Simulation summary

rev-vdW-DF2 run on dissociation of adsorbed cyclo[CH2CH2CHCHCH2CHCHCH] into cyclo[CCH2CH2CHCHCH2CHCH]* and H* on Rh(211) (remark: this method missed its lab check) finished: activation energy from the adsorbed reactant = 0.34 eV
optB88-vdW//rev-vdW-DF2 run on Ta(NH)F3(ads) → Ta(NH)F2(ads) + F(ads) on ε-TaN(10-11) (N termination) (remark: the same calculation in rev-vdW-DF2 missed its lab check; an earlier saddle may be higher) finished: activation energy from the adsorbed reactant = 0.40 eV
optB88-vdW//rev-vdW-DF2 run on CH3CHO(ads) → CH2CHO(ads) + H(ads) on the Ru(0001) surface (remark: the same calculation in rev-vdW-DF2 missed its lab check) finished: activation energy from the adsorbed reactant = 0.39 eV, transition-state energy referenced to the vapor-phase reactant = -0.83 eV
r2SCAN+rVV10//rev-vdW-DF2 run on PF2(ads) → PF(ads) + F(ads) on the Co(0001) surface (remark: the same calculation in rev-vdW-DF2 missed its lab check) finished: activation energy from the adsorbed reactant = 1.02 eV
optB88-vdW//rev-vdW-DF2 run on Zn–Cl bond cleavage in adsorbed ZnCl on Mo(110), leaving Zn* and Cl* (remark: the same calculation in rev-vdW-DF2 missed its lab check) finished: activation energy from the adsorbed reactant = 0.06 eV
optB88-vdW//rev-vdW-DF2 run on the reaction CCHCHCCHO* → CHCHCCHO* + C* on Ir(111) (remark: the same calculation in rev-vdW-DF2 missed its lab check) finished: activation energy from the adsorbed reactant = 1.13 eV
rev-vdW-DF2 run on surface step COH* ⟶ OH* + C* on the silicon-terminated (112) facet of tetragonal MoSi2 (remark: this method missed its lab check) finished: activation energy from the adsorbed reactant = 1.07 eV
rev-vdW-DF2 run on dissociation of adsorbed CH3CH into adsorbed CH3C and H on Mo/N-terminated β-Mo2N(001) (remark: this method missed its lab check) finished: activation energy from the adsorbed reactant = 0.03 eV
RPBE//rev-vdW-DF2 run on dissociation of adsorbed COOH into CO2* and H* on Si-terminated t-WSi2(112) (tetragonal) finished: activation energy from the adsorbed reactant = 0.15 eV
rev-vdW-DF2 run on dissociation of adsorbed W(CH3C(CH2)(CH3)N)((CH3)3CN) into W((CH3)3CN)* and CH3C(CH2)(CH3)N* on W(110) (remark: this method missed its lab check; a ligand is bound by another atom than usual) finished: activation energy from the adsorbed reactant = 0.86 eV
RPBE//rev-vdW-DF2 run on C2H6(ads) → C2H5(ads) + H(ads) on Al-terminated θ-phase CuAl2(001) finished: activation energy from the adsorbed reactant = 1.58 eV, transition-state energy referenced to the vapor-phase reactant = 1.67 eV
RPBE//rev-vdW-DF2 run on the reaction cyclo[C(CHCH3)CHCHCHCH]* → cyclo[C(CHCH3)CCHCHCH]* + H* on Si-terminated NiSi2(111) finished: activation energy from the adsorbed reactant = 1.70 eV, transition-state energy referenced to the vapor-phase reactant = 0.82 eV
r2SCAN+rVV10//rev-vdW-DF2 run on Al(CH3CH(CH2)CH3)Cl2* → AlCl2* + CH3CH(CH2)CH3* over the Al/Ir-terminated IrAl (110) surface (remark: the same calculation in rev-vdW-DF2 missed its lab check; an earlier saddle may be higher; the top lies below the separated reactants or products) finished: activation energy from the adsorbed reactant = -0.02 eV, transition-state energy referenced to the vapor-phase reactant = -2.42 eV
r2SCAN+rVV10//rev-vdW-DF2 run on Ti(C2H5)I3 dissociation into TiI3 and C2H5 on the Al-terminated (110) surface of γ-TiAl (remark: the same calculation in rev-vdW-DF2 missed its lab check; the energy of spin polarization is rev-vdW-DF2's; the slab's lower magnetic state isn't used) finished: activation energy from the adsorbed reactant = 0.51 eV
r2SCAN+rVV10//rev-vdW-DF2 run on surface dissociation step CNH2* + * → CNH* + H* on Al/Ni-terminated NiAl(110) (remark: the same calculation in rev-vdW-DF2 missed its lab check) finished: activation energy from the adsorbed reactant = 1.25 eV
r2SCAN+rVV10//rev-vdW-DF2 run on cyclo[C(CH2CH3)(SiCl3)CHCHCHCH](ads) → cyclo[C(CH2CH3)(SiCl2)CHCHCHCH](ads) + Cl(ads) on the mixed Ru/Si-terminated (110) surface of CsCl-structured RuSi (remark: the same calculation in rev-vdW-DF2 missed its lab check) finished: activation energy from the adsorbed reactant = 0.62 eV, transition-state energy referenced to the vapor-phase reactant = -0.46 eV
RPBE//rev-vdW-DF2 run on HfCl4(ads) → HfCl3(ads) + Cl(ads) on HfSi(210) (Si termination, b < c < a setting) finished: activation energy from the adsorbed reactant = 0.44 eV, transition-state energy referenced to the vapor-phase reactant = -0.65 eV
r2SCAN+rVV10//rev-vdW-DF2 run on HCOOH(ads) → CHOH(ads) + O(ads) on the Ni(111) surface (remark: the same calculation in rev-vdW-DF2 missed its lab check) finished: activation energy from the adsorbed reactant = 1.02 eV, transition-state energy referenced to the vapor-phase reactant = 0.18 eV
optB88-vdW//rev-vdW-DF2 run on SiI3OCH(CH3)2(ads) → SiI2OCH(CH3)2(ads) + I(ads) on Si-terminated C54-phase TiSi2(111) (remark: the same calculation in rev-vdW-DF2 missed its lab check) finished: activation energy from the adsorbed reactant = 0.25 eV, transition-state energy referenced to the vapor-phase reactant = -0.72 eV
RPBE//rev-vdW-DF2 run on cleavage of iodine from surface-bound Al(CH3O)I2, with Al(CH3O)I and I both staying adsorbed, on Al3Ta(110) terminated by aluminum finished: activation energy from the adsorbed reactant = 0.36 eV, transition-state energy referenced to the vapor-phase reactant = -1.58 eV
r2SCAN+rVV10//rev-vdW-DF2 run on CHCHCCHCHO(ads) → CHCHCCHCO(ads) + H(ads) on the Cu(111) surface (remark: the same calculation in rev-vdW-DF2 missed its lab check) finished: activation energy from the adsorbed reactant = 0.92 eV
RPBE//rev-vdW-DF2 run on elementary step *Ti(N(CH3)2)4 → *Ti(N(CH3)2)3 + *N(CH3)2 over the Al-terminated Al3Ti (110) facet (remark: the barrier may be too low, as DFT didn't follow the whole path; the reactant is unbound in this method, so this means little) finished: activation energy from the adsorbed reactant = 0.32 eV
RPBE//rev-vdW-DF2 run on reaction Ru(dmbd)(CO)* → Ru(CO)* + dmbd* on Al-terminated RuAl(100), dmbd: 2,3-dimethylbutadiene (remark: a much lower path may exist; only an estimate, as no saddle converged) finished: activation energy from the adsorbed reactant = 1.65 eV
optB88-vdW//rev-vdW-DF2 run on surface dissociation step NH2* + * → NH* + H* on Al/Rh-terminated RhAl(110) (remark: the same calculation in rev-vdW-DF2 missed its lab check) finished: activation energy from the adsorbed reactant = 0.99 eV